- KCu2H3O2(SO4)2 in C2/m: r²SCAN formation enthalpy -1.35 eV atom⁻¹
- F3PdTl in Pm-3m, no. 221, transition: Néel: r2SCAN linear response, mean field T_N^MFA (linear response) 1039 K